low-density non-crystalline InGaZnO$_4$ (mass density 5.53 g/cm³), O atom (bonded to 1 Ga and 3 Zn; 3.75 Å from the defect) at interstitial H (charge -1; as a hydroxyl; nearest metals Ga at 2.4 Å, Zn at 2.5 Å, In at 3.1 Å, Ga at 3.4 Å and Zn at 3.6 Å) by r2SCAN meta-GGA (remark: not checked against measurements; a learned potential made the glass; metals trap two of the electrons, and in HSE06 such forms are almost never as stable as charge +1; includes a lasting rearrangement of the glass; without the cell's charged background, about 0.2 eV higher per unit of positive charge; with the core hole its sign may differ) => initial-state O 1s binding-energy shift (relative to its element's mean in the defect-free film) 0.07 eV, initial-state O 1s binding-energy shift (relative to the same atom without the defect) -0.08 eV